Computed values

crystal, symmetry, case, functional, remark, substitution energy E_sub [eV]
CdV2Br6, -, "titanium dopant on a vanadium site in a sheet, 1 of 10 replaced", r²SCAN+D3(BJ), doubtful: it includes the strain energy of another functional's geometry, -0.23
φ-AgIn2, I4/mcm, "Be substituting for In, 1 in 16", MS-PBEl, doubtful: it includes the strain energy of another functional's geometry, 1.26
SnCuLa3S7, "P63, No. 173", "zinc dopant on a copper site, 1 of 4 replaced", DFT (PBEsol), -, 0.60
GaCd2AgTe4, "I-42m, No. 121", "germanium dopant on a gallium site, 1 of 4 replaced", DFT (PBEsol), -, 1.19
GaCo3C, "Pm-3m, No. 221", "aluminum dopant on a gallium site, 1 of 7 replaced", PET-MAD-S 1.6 (machine-learned potential), -, -0.69
Ti4C3O, "Cmmm, No. 65", "germanium dopant on a carbon site (site 2 of 2), 1 of 12 replaced", r²SCAN+SOC, doubtful: it includes the strain energy of another functional's geometry, 4.05
Zr5S2Se8, "P-1, No. 2", "bismuth dopant on a sulfur site, 1 of 4 replaced", rVV10, -, 3.12
beta-niobium subcarbide, "P-31m, No. 162", "chromium dopant on a niobium site, 1 of 18 replaced", DFT (PBEsol), -, 1.09
dicalcium cuprate, "Immm, No. 71", "phosphorus dopant on a copper site, 1 of 5 replaced", r²SCAN+D3(BJ)-ATM, -, -1.62
TiCoNiCu, F-43m, "Pt substituting for Ni, 1 in 8", mBEEF, doubtful: it includes the strain energy of another functional's geometry, -0.90
Bi2Pt3Se2, "I213, No. 199", "palladium dopant on a platinum site, 1 of 12 replaced", TM, doubtful: it includes the strain energy of another functional's geometry, -0.28
Ga3NAs2, "C2221, No. 20", "germanium dopant on a gallium site (next to 2 N), 1 of 12 replaced", r²SCAN+rVV10+SOC, doubtful: the cell isn't fully relaxed, 1.73
Al2Pt4LaMg, "R-3m, No. 166", "gallium dopant on an aluminum site, 1 of 8 replaced", HSE06 hybrid DFT, -, 0.62
1T-titanium(IV) sulfide, -, "antimony dopant on a sulfur site, 1 of 18 replaced", r²SCAN+D3(BJ), -, 2.50
GaInCu6, "P-6m2, No. 187", "lithium dopant on a copper site (site 1 of 2), 1 of 36 replaced", HSE06 hybrid DFT, doubtful: it includes the strain energy of another functional's geometry, -0.31
In4P2AsSb, "Cm, No. 8", "silicon dopant on an arsenic site (site 2 of 2), 1 of 4 replaced", r2SCAN meta-GGA, doubtful, 1.63
MgP2, Pna21, "Te substituting for P (site 2 of 2), 1 in 16", DFT (PBEsol), -, 1.04
Ag2PtY, "I4/mmm, No. 139", "magnesium dopant on a silver site, 1 of 18 replaced", r2SCAN meta-GGA, -, -0.15
HgKC2N2I, "Cmcm, No. 63", "aluminum dopant on a mercury site, 1 of 6 replaced", r²SCAN+D4+SOC, doubtful: it includes the strain energy of another functional's geometry, -0.03
GaLa3O, "Pm-3m, No. 221", "boron dopant on an oxygen site, 1 of 8 replaced", MACE-MPA-0 (machine-learned potential), -, 6.98
AlZnSrBa, "R3m, No. 160", "lanthanum dopant on a strontium site, 1 of 7 replaced", HSE06 hybrid DFT, -, -0.03
Pd13Al9, P-3m1, "In substituting for Al (site 1 of 3), 1 in 18", PET-OMat-S (machine-learned potential), -, 0.85
Ti8C3N2, C2/m, "Pb substituting for Ti (next to 3 C and 1 N), 1 in 16", DFT (PBEsol), -, 5.48
IrNb2Si2, "C2/m, No. 12", "bismuth dopant on a silicon site (next to 1 Ir, 7 Nb and 1 Si), 1 of 12 replaced", r2SCAN meta-GGA, -, 3.15
AgRh2Se4, "I41/amd, No. 141", "tellurium dopant on a selenium site, 1 of 16 replaced", DFT (PBEsol), -, 0.17
V2Ta4Si5, "C2/c, No. 15", "antimony dopant on a silicon site (next to 3 Si, 5 Ta and 2 V), 1 of 20 replaced", SevenNet-0 (machine-learned potential), -, 1.38
V2MoB6, P6/mmm, "Mn substituting for V, 1 in 6", MACE-MPA-0 (machine-learned potential), -, 1.21
Te2Se, "R3m, No. 160", "antimony dopant on a selenium site, 1 of 16 replaced", rev-vdW-DF2, doubtful: it includes the strain energy of another functional's geometry, 0.76
CaHSBr, "P63mc, No. 186", "chlorine dopant on a bromine site, 1 of 18 replaced", r2SCAN meta-GGA, -, -0.35
La5Y3S8, R-3m, "Sr substituting for La (site 1 of 3), 1 in 10", vdW-DF3-opt2, -, 0.19
Ir2RhTe6, "C2/m, No. 12", "antimony dopant on an iridium site, 1 of 12 replaced", r²SCAN+SOC, doubtful: it includes the strain energy of another functional's geometry, 1.87
HfCrAs2, "P-3m1, No. 164", "zirconium dopant on a hafnium site, 1 of 8 replaced", r2SCAN meta-GGA, -, -0.29